Calculated properties

With HSE06, we obtain for Sb replacing Te in Ba6S5Te in C2/m, no. 12 (substituted fraction x = 1/4) a calculated largest Eg near the Fermi energy of 1.074 eV, a calculated highest occupied to lowest unoccupied eigenvalue gap of 1.030 eV, a total spin moment per cell of 1 Bohr magnetons and a highest spin moment of any atom of 0.599 Bohr magnetons.
Calculations on Sb2SSeTe in Pm with PET-OMat-S+D3(BJ) (machine-learned potential) yield a GH of 17.00 GPa, a Young's modulus (Voigt–Reuss–Hill average) of 42.93 GPa and a ν_VRH of 0.263.
Calculations on a sheet of Ag2WSe4 in I-42m (1 layer) with HISS yield an E_vac − E_CBM of 3.76 eV.
Calculations on Mo replacing Si in Zr2Si in I4/mcm, no. 140 (substituted fraction x = 1/8) with r²SCAN yield a substitutional energy of 3.39 eV.
With MACE-MPA-0 (machine-learned potential), we obtain for a neutral H interstitial in NbVI6 in P-31m (24-atom cell, from the pure elements) (remark: doubtful: it includes the strain energy of another functional's geometry) a formation enthalpy of 2.13 eV.
Calculations on the Mg6Pt2Ag(10-11) surface in P-3m1, no. 164 (film thickness 7.2 Å) with HSE06 yield a work function φ of 3.48 eV.
With MACE-MPA-0 (machine-learned potential), we obtain for CuAgAl2O4 in P2/m, no. 10 a volume of 10.9 Å³/atom.
With PBEsol, we obtain for the Sc5ZrAu4(110) surface in P4/mmm, no. 123 (film thickness 9.4 Å) a γ_surf of 1.28 J/m2.
Calculations on the Mg2HgZnTe4(11-20) surface in P3m1, no. 156 (film thickness 4.5 Å) with HSE06 yield an ionization potential (IP) of 6.18 eV.
With PBEsol, we obtain for Cd replacing Mg in MgHg2Zn2Se5 in I-4m2, no. 119 (substituted fraction x = 1/5) a substitutional energy of 1.28 eV.
With r²SCAN, we obtain for I replacing S (site 2 of 3) in Cd6S5Se in C222, no. 21 (substituted fraction x = 1/10) a length of lattice vector a of 6.021 Å, a unit cell dimension b of 18.02 Å, a lattice constant c of 6.013 Å, a mean dopant–neighbour distance over the 4 closest atoms of 2.998 Å and a per-atom volume change ΔV/V0 of 4.829 %.
Calculations on the rocksalt YSb(001) surface in Fm-3m, no. 225 (film thickness 18.4 Å) with r²SCAN yield an avg. NN distance rNN of 3.073 Å, a vertical distance between the film's topmost and bottommost nuclei of 15.73 Å and a smallest interatomic separation of 3.009 Å.